At the r²SCAN with HSE06 band edges level, rhodium replacing tantalum (Rh_{Ta}) in anosovite-type tantalum(V) nitride (8f Wyckoff site, 6 N neighbours, mean distance 2.09 Å) (remark: less sure for a partly filled d or f shell) shows a transition level above valence band (-1/-2) of 1.21 eV and a transition level below conduction band (-1/-2) of 1.06 eV.

At the r²SCAN+rVV10 level, a C atom (in a molecule with no bond to the surface; bonded to O and W; one of 6 alike) of intact adsorbed W(CO)6 on amorphous InGaZnO4 with 6.9 OH per nm² (coverage 0.86 per nm²) (remark: one small patch, and a learned potential made the glass; the surface is metastable, as it has a lower form) shows a bond length C-O of 1.14 Å, a bond length C-W of 2.07 Å and a height above the adsorbate-free surface's top heavy atom of 2.0 Å.

At the HSE06 on r²SCAN geometries level, an O atom (bonded to 1 In and 2 Ga; 3.96 Å from the defect) at an O vacancy with one H 2.8 Å away (charge -1; as H on metal; the missing O was bonded to 3 Ga; the metals nearest to the vacant site are Ga at 1.5 Å, Ga at 1.7 Å, Ga at 2.2 Å, Ga at 3.2 Å and Ga at 3.3 Å) in amorphous In-Ga-O with In:Ga = 1:5 (remark: such values missed their lab check; a learned potential made the glass; metals trap two of the electrons, and in HSE06 such forms are almost never as stable as charge +1) shows a quadrupole coupling C_Q of ¹⁷O of 4.51 MHz.

At the binary-encounter-Bethe (BEB) theory on G0W0 levels//ωB97X-D3(BJ) level, gaseous TeH(OtBu) (name: (tert-butoxo)hydridotellurium) (remark: not checked against measurements) shows a total electron-impact ionization cross section at 10 eV of 0.548 Å², a total electron-impact ionization cross section at 12 eV of 1.38 Å², a total electron-impact ionization cross section at 15 eV of 3.49 Å², a total electron-impact ionization cross section at 20 eV of 7.79 Å², a total electron-impact ionization cross section at 30 eV of 13.8 Å² and a total electron-impact ionization cross section at 50 eV of 18.3 Å².

At the rev-vdW-DF2 level, Si2H6 adsorbed on the Mo(110) surface with 2.3 preadsorbed Cp ligands per nm² (A = 1.75 nm²) (remark: an adsorbed state may be short-lived; it may split as it lands) shows a longest Si-H bond length within the adsorbate of 1.52 Å and a Si-Si bond length within the adsorbate of 2.35 Å.

At the hybrid DFT (HSE06) level, a pair made of a gallium antisite on the arsenic site and an arsenic antisite on the gallium site (Ga_{As}–As_{Ga}) in zinc-blende gallium arsenide [F-43m] (charge +1, spin 1/2, about Cs symmetry, nucleus: Ga with 4 As at 2.45 to 2.47 Å, 6.17 Å from the atom with the most spin, mean of 2 alike) (remark: probably depends on the cell's size; sensitive to the k-mesh; the isotropic part lacks core polarization) shows a principal ⁶⁹Ga hyperfine value (smallest in size) of 6.83 MHz, a principal ⁶⁹Ga hyperfine value (middle in size) of 7.64 MHz and a principal ⁶⁹Ga hyperfine value (largest in size) of 27.2 MHz.

At the optB88-vdW//rev-vdW-DF2 level, the reaction Cu(Me-amd)* → Cu* + Me-amd* on Al-terminated θ-CuAl2(001) precovered with 2.7 CH3CH(CH2)CH3 per nm² (1.46 nm² cell, Me-amd: N,N'-dimethylacetamidinate) (remark: the same calculation in rev-vdW-DF2 missed its lab check on clean surfaces' barriers; the surface itself rearranges; the saddle has no imaginary mode on a rigid slab; the search may have missed a lower arrangement of the layer) shows an activation barrier from the adsorbed reactant of 0.08 eV.

According to LAK ΔSCF on r²SCAN geometries, a Zn atom (neighbours O at 1.83, 1.92 and 1.93 Å; nearest metal Zn at 2.78 Å; 2.28 Å from the defect) at an O vacancy (charge +2; the missing O was bonded to 1 In and 3 Zn; nearest metals Zn at 2.3 Å, In at 2.4 Å, Zn at 2.8 Å, Zn at 2.9 Å and Zn at 3.0 Å) in amorphous In-Zn-O with In:Zn = 1:2 (remark: not checked against measurements; a learned potential made the glass; without the cell's charged background, about 0.2 eV higher per unit of positive charge) has a core-level Zn 2p binding-energy shift (relative to its element's mean in the defect-free film) of 0.87 eV.

According to PBEsol on HSE06 geometries, Ga on Hf's site next to La on Hf's site in HfZrO4 [Pc] (polar orthorhombic phase, Hf and Zr in alternate (001) planes, charge -1, spin 1/2, about C1 symmetry, nucleus: O with 1 O at 2.09 Å, 1 Hf at 2.13 Å and 2 Zr at 2.15 to 2.24 Å, with the most spin) (remark: this charge is never the stable one) has an isotropic ¹⁷O hyperfine coupling a of -56.7 MHz, an axial ¹⁷O hyperfine coupling b (A∥ = a + 2b) of -70.9 MHz, a quadrupole coupling eQVzz/h of ¹⁷O of -6.93 MHz and a net spin on the atom (in its Voronoi cell) of 0.454 electrons.

At the HSE06-D3(BJ)//r²SCAN+rVV10 level, the reaction Mg* + CNCH3(g) → Mg(CNCH3)* at a top Mg atom (originally bonded to 5 Cl) on MgCl2(10-14) (1.56 nm² cell) (remark: not checked against measurements) shows a reaction energy of the ligand's uptake of -0.88 eV.

At the DD-PBE0 on HSE06 geometries level, a pair made of beryllium replacing boron and beryllium replacing boron (Be_{B}–Be_{B}) in h-boron nitride (at the experimental lattice, charge 0, S = 1, approximate C1 symmetry) shows a net spin on all the B atoms of -0.02 electrons, a net spin on all the Be atoms of 0.02 electrons and a net spin on all the N atoms of 1.99 electrons.

At the r²SCAN+rVV10 level, the reaction O-Zr(C5H5)(NMe2)2* + OH → O-Zr(C5H5)(NMe2)(OH)* + NMe2 (ligand's substitution by a radical; following O-H* + ZrCp(NMe2)3 → O-Zr(C5H5)(NMe2)2* + HNMe2; the grafted Zr is bonded to two O of the surface) on hydroxylated monoclinic-phase ZrO2 (-111), bridging OH site density 4.5 per nm² (surface supercell of 1.33 nm²) (remark: not checked against measurements) shows a reaction energy (from the separated reactants to the separated products) of -2.22 eV.

At the PBEsol on HSE06 geometries level, a pair made of zirconium replacing aluminum and germanium replacing aluminum (Zr_{Al}–Ge_{Al}) in sapphire (alumina) (charge -1, spin 1/2, about C3 symmetry, nucleus: O with 2 Al at 1.78 to 1.79 Å and 1 Zr at 2.02 Å, 2.63 Å from the atom with the most spin, mean of 3 alike) shows an isotropic ¹⁷O hyperfine coupling a of 0.26 MHz, an axial ¹⁷O hyperfine coupling b (A∥ = a + 2b) of -2.88 MHz, a quadrupole coupling eQVzz/h of ¹⁷O of -3.36 MHz and a net spin on the atom (in its Voronoi cell) of 0.022 electrons.

According to DFT (r2SCAN), interstitial F at the coincidence interface of C54 TiSi2(001) with Ta-terminated WC-type TaN(0001) (most stable interstitial site that displaces no host atom, one solute atom per 1.38 nm², matched at 7:19 surface cells, rotated by 4.2°, TaN strained by -1.2% and -1.8%, with a the shortest axis and c the longest) (remark: not checked against measurements; an idealized interface, with no sites tried inside the TaN; may depend strongly on the coverage; the host has moments that may be an artifact) has a segregation energy from an interstitial site in bulk TiSi2 (negative if bound) of -1.98 eV.

According to r²SCAN+rVV10//rev-vdW-DF2, Al(C2H5)2Cp adsorbed on Al/Ru-terminated RuAl(110) (remark: the same calculation in rev-vdW-DF2 missed its lab check; an adsorbate's ring lies on the surface, and has nearly left its metal; the slab's lower magnetic state isn't used) has a formation energy (against Al(C2H5)2Cp(g)) of -3.60 eV and a formation energy (against Al(s), CH4(g) and H2(g)) of 6.07 eV.

At the HISS level, an arsenic antisite on the boron site (As_{B}) in cubic boron arsenide (M_tot = 0 μ_B at q = +2, M_tot = 1 μ_B at q = +1) (remark: such values missed their lab check) shows a vertical emission energy if radiative (electron capture at charge +2) of 0.93 eV, a vertical photoionization energy (electron release from charge +1) of 1.10 eV, a vertical emission energy if radiative (hole capture at charge +1) of 1.05 eV and a vertical photoionization energy (hole release from charge +2) of 1.22 eV.

At the r²SCAN molecular dynamics level, the recoil ejection of HfF from the surface of initially bare monoclinic HfO2(-111), then modified (added HF: 0.8 per nm²) (kick along the outward normal to the group HfF as a whole with ligands that it shared with its neighbours, which has 6 Hf-O and 1 F-Hf bonds to the surface and whose Hf lies 1.71 Å below the highest atom, 1.31 nm² cell at 0 K, one trajectory after a recoil of 16.88 eV) (remark: may be off, as the trajectory didn't conserve energy well) shows a gain in potential energy (at 162.01 fs) of 11.06 eV, a gain in potential energy (at 229.96 fs) of 12.10 eV and a gain in potential energy (at 333.13 fs) of 13.03 eV.

According to r²SCAN on r²SCAN+rVV10 geometries, an S atom (in SH; bonded to H, and to Si of the surface) of reacted atomic S (turned into SH (with H from the slab, on Si)) on Si(111) with a full monolayer of H, one bound to each top Si atom (surface coverage 0.87 nm⁻²) (remark: other products may be lower) has a Bader charge of S (ground state) of -0.62 e, a Bader charge of S (with the core hole, counting its charge) of -0.38 e and an adsorbate's gain of Bader electrons with the core hole (which overstates the charge transfer) of 0.32.

At the DD-PBE0 on HSE06 geometries level, a pair made of manganese replacing gallium and cadmium replacing gallium (Mn_{Ga}–Cd_{Ga}) in alpha-gallium nitride (charge +1, spin 1, about Cs symmetry, nucleus: Ga with 4 N at 1.88 to 2.05 Å, 3.26 Å from the atom with the most spin, mean of 2 alike) shows a quadrupole coupling eQVzz/h of ⁶⁹Ga of 28.7 MHz and a net spin on the atom (in its Voronoi cell) of 0.007 electrons.

At the r²SCAN on HSE06 geometries level, Li on Mg's site next to interstitial H in MgO [Fm-3m] (charge -1, spin 1/2, about C3v symmetry, nucleus: Mg with 6 O at 1.98 to 2.12 Å, 3.62 Å from the atom with the most spin, mean of 3 alike) (remark: this charge is never the stable one) shows a quadrupole coupling eQVzz/h of ²⁵Mg of -6.93 MHz and a net spin on the atom (in its Voronoi cell) of 0.005 electrons.

According to DFT (r2SCAN), a pair made of silicon replacing lanthanum and nitrogen replacing oxygen (Si_{La}–N_{O}) in A-type lanthanum oxide (charge +2, at a 4-fold site of O, C1 symmetry, local vibrational mode: the highest of 5, shared by the defect's N and Si) (remark: its lab check passed, but had no case like this) has an isotope shift of the harmonic wavenumber (³⁰Si in place of ²⁸Si at the defect's Si) of -13.7 cm-1, an isotope shift of the harmonic wavenumber (¹⁵N in place of ¹⁴N at the defect's N) of -0.4 cm-1 and an isotope shift of the harmonic wavenumber (¹⁸O in place of ¹⁶O at an O 1.65 Å from the defect's Si) of -16.1 cm-1.

According to DD-RSH-CAM, cerium replacing aluminum (Ce_{Al}) in rhombohedral perovskite lanthanum aluminate has a distance from the Ce atom to its nearest neighbour, O (charge +1) of 2.11 Å, a displacement of the Ce atom from the lattice site (charge +1) of 0.00 Å, a distance from the Ce atom to its nearest neighbour, O (charge 0) of 2.18 Å and a displacement of the Ce atom from the lattice site (charge 0) of 0.00 Å.

According to PBEsol ΔSCF on r²SCAN+rVV10 geometries, a surface Ti atom (bonded to 5 O, and to Cl of the adsorbate; 0.8 Å below the adsorbate-free surface's top heavy atom; one of 2 alike) beside intact adsorbed MoOCl4 on bare anatase TiO2(101) (coverage 0.86 per nm²) (remark: its lab check passed, but had no case like this; partly dissociated, with a bond stretched by over 18%; at best metastable, as a reacted form is lower; less sure for a transition metal in a compound) has a core-level Ti 2p3/2 binding-energy shift (relative to the substrate's own line) of -0.13 eV.

At the hybrid DFT (HSE06) level, a pair made of silicon replacing germanium and aluminum replacing germanium (Si_{Ge}–Al_{Ge}) in rutile germanium dioxide (net charge 0, electron spin 1/2, roughly Cs local symmetry) shows a net spin on all the Al atoms of -0.01 electrons, a net spin on all the Ge atoms of -0.01 electrons, a net spin on all the O atoms of 1.03 electrons and a net spin on all the Si atoms of -0.01 electrons.

At the rev-vdW-DF2 level, the reaction Sc(MeCp)3* + H* → Sc(MeCp)2* + MeCpH* on Sc/Si-terminated ScSi(010) (axes c < a < b) (MeCpH: 1-methylcyclopentadiene) (remark: the saddle is only one stage's, and another may be higher; DFT didn't follow the whole path) shows a Sc-C distance in the transition state (breaking bond) of 2.37 Å, a C-H distance in the transition state (forming bond) of 1.53 Å, a magnitude of the transition state's imaginary frequency (rigid slab) of 852 cm-1, a net Bader charge on the adsorbate in the transition state of -1.02 e and a zero-point correction to the forward barrier of -0.03 eV.

According to r²SCAN on HSE06 geometries, Ir on Si's site in 4H-SiC [P63mc] (4H polytype, charge 0, spin 1/2, on the hexagonal site of Si, about Cs symmetry, nucleus: C with 4 Si at 1.87 to 1.88 Å, 4.79 Å from the atom with the most spin) (remark: in a test radical the isotropic part was over 25% off the all-electron value) has an isotropic ¹³C hyperfine coupling a of 11.7 MHz and an axial ¹³C hyperfine coupling b (A∥ = a + 2b) of 1.30 MHz.

According to rev-vdW-DF2, the reaction cyclo[CH(SiI2)CHCHCHCH]* → (Cp)* + SiI2* on Co/Si-terminated CoSi2(110) (remark: further bonds break past the saddle) has a Si-C distance in the transition state (breaking bond) of 2.44 Å, a magnitude of the transition state's imaginary frequency (rigid slab) of 22 cm-1, a net Bader charge on the adsorbate in the transition state of -2.29 e and a zero-point correction to the forward barrier of -0.04 eV.

At the r²SCAN+rVV10 level, B diffusion along the coincidence interface of Rh(111) with two sheets of graphene (supercell with 13:16 surface unit cells, rotation angle 13.9°, in-plane strains in graphene of -1.6% and -1.6%) (remark: the same calculation in r2SCAN missed its lab check; an idealized interface) shows an activation energy including any defect formation (along [-101]) of 0.69 eV, an activation energy including any defect formation (along [1-21]) of 0.69 eV, an activation energy in the easiest direction minus the bulk's of -1.54 eV and an activation energy in the easiest direction minus the bulk's, plus the segregation energy of -2.03 eV.

At the BEEF-vdW on rescaled rev-vdW-DF2 geometries level, oxygen ingress at the (10-11) face of ruthenium (weakest-bound of 3 O adatoms per supercell (4.5 atoms/nm²), from its preferred subsurface site in the top 2.15 Å to its preferred site 2.15 to 4.3 Å below the surface, others still adsorbed) (remark: not checked against measurements) shows an overall barrier (without zero-point energy) of 2.53 eV.

At the hybrid DFT (HSE06) level, F on O's site in amorphous In-Zn oxide (In:Zn = 1:1) (remark: a learned potential made the glass; not checked against measurements; the sites that gave a value needn't be typical; some of the neutral vacancies are shallow in r2SCAN, and may ionise in a larger cell) shows a standard deviation over sites of the Fermi level, counted upwards from the conduction band minimum, at which the ion takes two electrons and parts into a neutral O vacancy and a distant ion (charge +1) of 0.24 eV.

At the RPBE//rev-vdW-DF2 level, an adlayer of Al(CH3) on Al/Cu-terminated η2-CuAl(001) (axes b < c < a) (1.23 nm² cell) (remark: not checked against measurements; the surface itself rearranges; at best metastable in rev-vdW-DF2) shows a mean formation energy per adsorbate (11.4 per nm², against Al(s), CH4(g) and H2(g)) of 1.23 eV.

According to hybrid DFT (HSE06), a pair made of nitrogen replacing oxygen and hafnium replacing silicon (N_{O}–Hf_{Si}) in low quartz (silica) (charge +1, spin 1, about C1 symmetry, nucleus: O with 2 Si at 1.60 to 1.62 Å, 2.62 Å from the atom with the most spin) has a principal ¹⁷O hyperfine value (smallest in size) of -6.30 MHz, a principal ¹⁷O hyperfine value (middle in size) of -7.50 MHz, a principal ¹⁷O hyperfine value (largest in size) of -14.3 MHz and a core-polarization part of the isotropic ¹⁷O hyperfine coupling of 2.12 MHz.